Computed values

SnPt7Al4 (Cm), middle pair; r²SCAN; unit-cell edge length a: 10.97 Å; b: 8.004 Å; c lattice constant: 9.908 Å; minimum Sn–Sn separation: 3.808 Å
orthorhombic HfMoN2 (Pnma), (100) slab, 10.9 Å thick layer; r²SCAN; γ_surf: 3.2 J m-2
cubic ScMnRh2 (Fm-3m); HSEsol; average DOS within approximately ±0.4 eV of the Fermi level: 0.325 states/eV per atom; spin polarization ratio near the Fermi energy: -5.80 %; largest local magnetic moment (spin contribution): 4.284 Bohr magnetons
tetragonal Hf4Ni3P8 (P-4m2), substitutional tellurium impurity at the phosphorus site (Te_P) (site 3 of 4), 12.5% Te doping; LDA; average DOS within approximately ±0.4 eV of the Fermi level: 0.400 states/eV per atom
tetragonal BaMgAgGe2 (I-4m2), substitutional zinc impurity at the germanium site (Zn_Ge), site fraction 1/18; r²SCAN; average DOS within approximately ±0.4 eV of the Fermi level: 0.274 states/eV per atom
PtNi4CuAl6 (P4mm), neutral Al-on-Ni antisite (site 1 of 4), 24-atom cell; mBEEF; average DOS within approximately ±0.4 eV of the Fermi level: 0.308 states/eV per atom
triclinic AuAsS4 (P-1); PET-OMat-S+D3(BJ) (machine-learned potential); bulk modulus B: 18 GPa
rhombohedral strontium hexafluorotitanate (R-3m); GGA-PBEsol; conduction-band effective mass: 4.43 m_0
hexagonal Hf5NbN6 (P-6m2); SOGGA; average DOS within approximately ±0.4 eV of the Fermi level: 0.265 states/eV per atom
rhombohedral InSbTe2 (R3m), (11-20) slab, 6.4 Å thick layer; MGGAC (remark: doubtful); work function Φ: 4.4 eV
orthorhombic Hf2BN (Cmcm), (100) slab, 8.3 Å thick layer; r²SCAN (remark: doubtful); average DOS within approximately ±0.2 eV of the Fermi level: 0.427 states/eV per atom
tetragonal YIrPtSi2 (P4/nmm), neutral vacant silicon site (Vac_Si) (5-fold site), 40-atom supercell, elemental reference states; PET-OMat-S (machine-learned potential); defect formation enthalpy ΔH_f: 3.5 eV